First-principles data

Task: estimate the rev-vdW-DF2 result for Mn3NiN in #123 (under uniaxial strain of +1% in the [110] direction).
Answer: calculated band-gap energy 0.00 eV

Task: estimate the GGA-PBE result for LiAgSe in #216 (using the LiAgS cell parameters).
Answer: calculated band-gap energy 0.37 eV

Q: What does PBEsol+D3 give for MgZn2S2Te in Imm2?
A: The calculated band-gap energy is 0.99 eV.

Task: estimate the HSEsol result for Ca2TiSnO6 in #123.
Answer: calculated band-gap energy 3.33 eV

Q: What does RPBE+SOC give for Zn3SeTe2 in #164?
A: The calculated band-gap energy is 0.00 eV.

Q: What does PBE0 give for Ta2NbPO10 in Pmm2?
A: The calculated band-gap energy is 2.76 eV.

Task: estimate the HSE06@PBE result for Ga3AlSb4 in #156.
Answer: calculated band-gap energy 0.72 eV

Task: estimate the HSEsol result for a two-dimensional crystal of HfSnS2Se2 (εxx = +1.5%, other strain components zero, x ∥ shortest lattice vector).
Answer: calculated band-gap energy 0.33 eV